Calculated properties

isolated W atom on a suspended pristine 1H-WS2 monolayer, adsorption site, 81-atom periodic sheet by r²SCAN+rVV10 → E_HOMO vs. vacuum level on the side with the atom -4.78 eV, E_LUMO − E_vac (atom side) -4.09 eV
one Cd atom on a free-standing h-BN monolayer with a four-atom vacancy (one N atom plus its three nearest neighbors removed), adsorption site, 68-atom periodic sheet by r²SCAN+rVV10 → E_HOMO vs. vacuum level on the side with the atom -6.04 eV, E_LUMO − E_vac (atom side) -5.60 eV
one W atom on a free-standing trigonal-prismatic (1H) MoSe2 monolayer lacking one Se atom in the upper face and the Se atom directly beneath it, adsorption site, 79-atom periodic sheet by HSE06+rVV10 on r²SCAN+rVV10 geometries → E_HOMO vs. vacuum level on the side with the atom -5.21 eV, E_LUMO − E_vac (atom side) -4.10 eV
isolated Ir atom on a suspended pristine 1H-MoS2 monolayer, adsorption site, 81-atom periodic sheet by HSE06+rVV10 on r²SCAN+rVV10 geometries → E_HOMO vs. vacuum level on the side with the atom -5.76 eV, E_LUMO − E_vac (atom side) -4.81 eV
Mg adatom on free-standing 1H-MoSe2 monolayer with a MoSe_6 vacancy, one Mo removed with all six nearest Se, adsorption site, 74-atom periodic sheet by r²SCAN+rVV10 → E_HOMO vs. vacuum level on the side with the atom -5.40 eV, E_LUMO − E_vac (atom side) -5.24 eV
one cadmium atom on an unsupported, defect-free hexagonal bilayer of SiO2, adsorption site, 84-atom periodic sheet by r²SCAN+rVV10 → E_HOMO vs. vacuum level on the side with the atom -5.71 eV, E_LUMO − E_vac (atom side) -2.42 eV
isolated Sb atom on substrate-free 1T-PtS2 single layer with a cross-layer S vacancy pair on nearest-neighbour top and bottom sites, adsorption site, 46-atom periodic sheet by HSE06+rVV10 on r²SCAN+rVV10 geometries → E_HOMO vs. vacuum level on the side with the atom -6.30 eV, E_LUMO − E_vac (atom side) -5.67 eV
one Ni atom on a free-standing trigonal-prismatic (1H) MoSe2 monolayer lacking one Se atom in the upper face and the Se atom directly beneath it, adsorption site, 79-atom periodic sheet by r²SCAN+rVV10 → E_HOMO vs. vacuum level on the side with the atom -5.43 eV, E_LUMO − E_vac (atom side) -4.28 eV
isolated Mg atom on substrate-free 1T-ZrS2 single layer with a cross-layer S vacancy pair on nearest-neighbour top and bottom sites, adsorption site, 46-atom periodic sheet by HSE06+rVV10 on r²SCAN+rVV10 geometries (remark: the spin state depends on the k-mesh) → E_HOMO vs. vacuum level on the side with the atom -4.87 eV, E_LUMO − E_vac (atom side) -4.55 eV
single Sb atom on freestanding monolayer 1H-WSe2 with a V_W defect, deposited from above, final relaxed position, 80 atoms in the periodic sheet by HSE06+rVV10 on r²SCAN+rVV10 geometries → E_HOMO vs. vacuum level on the side with the atom -4.98 eV, E_LUMO − E_vac (atom side) -4.09 eV
one Cu atom on a free-standing pristine HfSe2 monolayer with the octahedral 1T structure, adsorption site, 48-atom periodic sheet by r²SCAN+rVV10 (remark: the spin state depends on the k-mesh) → E_HOMO vs. vacuum level on the side with the atom -5.03 eV, E_LUMO − E_vac (atom side) -4.89 eV
one Hf atom on a substrate-free GaS single layer with an isolated S vacancy in the uppermost S plane, deposited from above, final relaxed position, 63 atoms in the periodic sheet by HSE06+rVV10 on r²SCAN+rVV10 geometries → E_HOMO vs. vacuum level on the side with the atom -5.43 eV, E_LUMO − E_vac (atom side) -3.70 eV
single Ru atom on freestanding 1T-PtSe2 monolayer with one Se vacancy in the top Se layer, deposited from above, final relaxed position, 47 atoms in the periodic sheet by r²SCAN+rVV10 → E_HOMO vs. vacuum level on the side with the atom -5.33 eV, E_LUMO − E_vac (atom side) -4.28 eV
one Sb atom on a free-standing trigonal-prismatic (1H) MoSe2 monolayer lacking one Se atom in the upper face and the Se atom directly beneath it, adsorption site, 79-atom periodic sheet by r²SCAN+rVV10 → E_HOMO vs. vacuum level on the side with the atom -5.42 eV, E_LUMO − E_vac (atom side) -5.12 eV
one Al atom on a free-standing pristine HfSe2 monolayer with the octahedral 1T structure, adsorption site, 48-atom periodic sheet by r²SCAN+rVV10 (remark: the spin state depends on the k-mesh) → E_HOMO vs. vacuum level on the side with the atom -4.88 eV, E_LUMO − E_vac (atom side) -4.81 eV
Cr adatom on free-standing 1H-WS2 monolayer with a WS_6 vacancy, one W removed with all six nearest S, adsorption site, 74-atom periodic sheet by HSE06+rVV10 on r²SCAN+rVV10 geometries → E_HOMO vs. vacuum level on the side with the atom -5.90 eV, E_LUMO − E_vac (atom side) -5.24 eV
single Mg atom on freestanding monolayer h-BN with a single B vacancy whose 3 rim atoms are exchanged for O, adsorption site, 71-atom periodic sheet by HSE06+rVV10 on r²SCAN+rVV10 geometries → E_HOMO vs. vacuum level on the side with the atom -4.73 eV, E_LUMO − E_vac (atom side) -1.24 eV
single Ta atom on unsupported 1H-phase MoS2 monolayer with one substitutional O at an upper-face S site, deposited from above, final relaxed position, 81 atoms in the periodic sheet by r²SCAN+rVV10 → E_HOMO vs. vacuum level on the side with the atom -4.68 eV, E_LUMO − E_vac (atom side) -4.34 eV
one Mo atom on a free-standing pristine PtSe2 monolayer with the octahedral 1T structure, adsorption site, 48-atom periodic sheet by r²SCAN+rVV10 (remark: the spin state depends on the k-mesh) → E_HOMO vs. vacuum level on the side with the atom -4.66 eV, E_LUMO − E_vac (atom side) -4.25 eV
one W atom on free-standing monolayer 1T-PtSe2 with two Se vacancies, one in each face and as close as they can be, where it lands, in a periodic sheet of 46 atoms by r²SCAN+rVV10 → E_HOMO vs. vacuum level on the side with the atom -5.51 eV, E_LUMO − E_vac (atom side) -4.99 eV
isolated Ca atom on a suspended pristine 1H-WSe2 monolayer, adsorption site, 81-atom periodic sheet by r²SCAN+rVV10 (remark: the spin state depends on the k-mesh) → E_HOMO vs. vacuum level on the side with the atom -3.45 eV, E_LUMO − E_vac (atom side) -3.36 eV
one Bi atom on free-standing monolayer 1H-WSe2 with O in place of one Se of the upper face, where it lands from above, in a periodic sheet of 81 atoms by HSE06+rVV10 on r²SCAN+rVV10 geometries → E_HOMO vs. vacuum level on the side with the atom -5.41 eV, E_LUMO − E_vac (atom side) -3.58 eV
individual Rh atom on a free-standing 1H-WS2 membrane with a defect cut from its upper face by removing one W and three S atoms bonded to it, deposited from above, final relaxed position, 77 atoms in the periodic sheet by HSE06+rVV10 on r²SCAN+rVV10 geometries → E_HOMO vs. vacuum level on the side with the atom -5.83 eV, E_LUMO − E_vac (atom side) -5.19 eV
isolated Mo atom on free-standing monolayer 1H-MoS2 with one ring bounded by three vacant S columns, adsorption site, 75-atom periodic sheet by HSE06+rVV10 on r²SCAN+rVV10 geometries → E_HOMO vs. vacuum level on the side with the atom -5.91 eV, E_LUMO − E_vac (atom side) -4.75 eV
Ni single atom on pristine GaS monolayer, free-standing, adsorption site, 64-atom periodic sheet by r²SCAN+rVV10 → E_HOMO vs. vacuum level on the side with the atom -5.95 eV, E_LUMO − E_vac (atom side) -3.75 eV
one Ca atom on free-standing monolayer h-BN with a four-atom hole (one N and its three neighbours), where it lands, in a periodic sheet of 68 atoms by HSE06+rVV10 on r²SCAN+rVV10 geometries → E_HOMO vs. vacuum level on the side with the atom -6.46 eV, E_LUMO − E_vac (atom side) -5.69 eV
single Co atom on freestanding monolayer 1H-MoTe2 with a V_Mo defect, adsorption site, 62-atom periodic sheet by r²SCAN+rVV10 → E_HOMO vs. vacuum level on the side with the atom -4.72 eV, E_LUMO − E_vac (atom side) -4.38 eV
one Li atom on free-standing monolayer 1H-MoSe2 with a vacancy of one Mo and all its six Se neighbours, where it lands, in a periodic sheet of 74 atoms by HSE06+rVV10 on r²SCAN+rVV10 geometries → E_HOMO vs. vacuum level on the side with the atom -5.62 eV, E_LUMO − E_vac (atom side) -5.16 eV
one Ni atom on a free-standing h-BN monolayer with a four-atom vacancy (one B atom plus its three nearest neighbors removed), adsorption site, 68-atom periodic sheet by HSE06+rVV10 on r²SCAN+rVV10 geometries → E_HOMO vs. vacuum level on the side with the atom -5.03 eV, E_LUMO − E_vac (atom side) -1.94 eV